First-principles data

crystal & space group & method & remark & result \\
\hline
cubic V3Sn(100) deposited on orthorhombic InI(010) & - & r2SCAN+rVV10 & - & shortest distance across the interface 2.67 Å; interface dipole 0.275 eV \\
two-layer HfTeS & - & r2SCAN+rVV10 & this method failed a lab check: work of separation & work of separation 0.278 J/m2 \\
Ti3TaC4 & Pm-3m & r2SCAN & - & ΔEf -1.0 eV/atom \\
monoclinic ZnWO4(110) deposited on cubic Rb2SnCl6(110) & - & r2SCAN+rVV10 & - & work of separation 0.262 J/m2; shortest distance across the interface 2.50 Å; interface dipole 0.838 eV \\
cubic MgAg(100) deposited on cubic BN(110) & - & r2SCAN+rVV10 & this method failed a lab check: work of separation & work of separation 0.822 J/m2 \\
cubic SrTiO3(100) on trigonal La2O3(0001) & - & r2SCAN+rVV10 with HSE06 band edges & - & band offset VBM(SrTiO3) − VBM(La2O3) -0.280 eV; band offset CBM(SrTiO3) − CBM(La2O3) -2.22 eV \\
rhombohedral ZnTiO3(10-14) deposited on cubic SrO(100), fit 2 & - & r2SCAN+rVV10 & - & work of separation 0.786 J/m2; shortest distance across the interface 1.86 Å; interface dipole 1.45 eV \\
Mo(110) on Y2Si2O7(110) (thortveitite structure) & - & r2SCAN+rVV10 with HSE06 band edges & - & φBn 1.95 eV \\